Calculated properties

HNEt2 adsorbed on hydroxylated anatase TiO2(001), with 4.7 terminal OH per nm², intact molecule, surface coverage 0.78 nm^-2 | r²SCAN+rVV10 (remark: the real surface's reconstruction is left out; at best metastable, as a reacted form is lower in r2SCAN+rVV10) | shortest bond from adsorbate N to surface Ti: 2.29 Å | largest change in C-N bond length on adsorption: 0.032 Å | largest change in C-H bond length on adsorption: -0.015 Å
imidazole adsorbed on TiN(111), with a full layer of O in the places of the next N, coverage 1.08 per nm², intact | vdW-DF2 (remark: an idealized termination; a bond of the surface opens) | shortest bond from adsorbate N to surface Ti: 2.15 Å